First-principles data

| formula | symmetry | case | functional | result |
|---|---|---|---|---|
| Sn<sub>6</sub>CGe<sub>5</sub> | P1 | P substituting for Ge (PGe) (site 5 of 5), 1 in 10 | rMS-RPBEl | density of states N(E) averaged over approximately E<sub>F</sub> ± 0.4 eV 0.209 states/eV per atom |
| Pt<sub>3</sub>Pd<sub>5</sub> | R-3m | neutral antisite Pt on the Pd sublattice (PtPd) (site 1 of 3), 32-atom cell | HSE06 | density of states N(E) averaged over approximately E<sub>F</sub> ± 0.4 eV 1.208 states/eV per atom |
| DyMoB<sub>4</sub> | Pbam | - | PBEsol | density of states N(E) averaged over approximately E<sub>F</sub> ± 0.4 eV 0.862 states/eV per atom; spin polarization near the Fermi level -81.65 %; maximum site-projected spin moment 4.832 μB |
| Ni<sub>2</sub>B | Pnma | neutral B interstitial (B<sub>i</sub>), 24-atom cell | LDA | density of states N(E) averaged over approximately E<sub>F</sub> ± 0.4 eV 0.479 states/eV per atom |
| Ca<sub>6</sub>AgGa<sub>5</sub> | Cmmm | neutral missing Ca atom (VCa) (next to 2 Ag and 6 Ga), 36-atom cell | r2SCAN+rVV10 | density of states N(E) averaged over approximately E<sub>F</sub> ± 0.4 eV 0.482 states/eV per atom |
| La2Ni4AlP3 | P-4m2 | neutral Al-on-P antisite (4-fold site), 30-atom cell | mBEEF | density of states N(E) averaged over approximately E<sub>F</sub> ± 0.4 eV 0.560 states/eV per atom |
| NbNiTe<sub>5</sub> | Cmcm | - | rVV10 | density of states N(E) averaged over approximately E<sub>F</sub> ± 0.4 eV 0.394 states/eV per atom |
| Sc4As3Se | Cmmm | S substituting for Se, 1 in 4 | PBEsol | density of states N(E) averaged over approximately E<sub>F</sub> ± 0.4 eV 0.261 states/eV per atom |
| Co3CuN | Pm-3m | C substituting for N, 1 in 8 | PBEsol | density of states N(E) averaged over approximately E<sub>F</sub> ± 0.4 eV 1.112 states/eV per atom; spin polarization near the Fermi level -51.12 %; M<sub>tot</sub> per cell 30.34 μB; maximum site-projected spin moment 1.282 μB |
| TiMoSiC<sub>3</sub> | P3m1 | neutral missing C atom (VC) (site 2 of 6), 48-atom cell | r2SCAN+SOC | density of states N(E) averaged over approximately E<sub>F</sub> ± 0.4 eV 0.201 states/eV per atom |
| TaW2S4Se2 | Cm | neutral Se vacancy (next to 1 Ta and 2 W), 27-atom cell | LAK | density of states N(E) averaged over approximately E<sub>F</sub> ± 0.4 eV 0.374 states/eV per atom |
| HfW<sub>2</sub>C<sub>2</sub> | R-3m | - | r²SCAN | density of states N(E) averaged over approximately E<sub>F</sub> ± 0.4 eV 0.405 states/eV per atom |
| ZrMoSe3Te | P3m1 | P substituting for Se (site 3 of 3), 1 in 12 | LDA | density of states N(E) averaged over approximately E<sub>F</sub> ± 0.4 eV 0.393 states/eV per atom |
| Fe3Ni5 | Cmmm | - | r²SCAN | density of states N(E) averaged over approximately E<sub>F</sub> ± 0.4 eV 0.634 states/eV per atom; spin polarization near the Fermi level -57.55 %; maximum site-projected spin moment 3.107 μB |
| Y<sub>3</sub>AlO | Pm-3m | La substituting for Y (LaY), 1 in 24 | PBEsol | density of states N(E) averaged over approximately E<sub>F</sub> ± 0.4 eV 0.542 states/eV per atom |
| Mg<sub>3</sub>Y<sub>3</sub>AgCuZn | P-6 | - | PBEsol | density of states N(E) averaged over approximately E<sub>F</sub> ± 0.4 eV 0.845 states/eV per atom |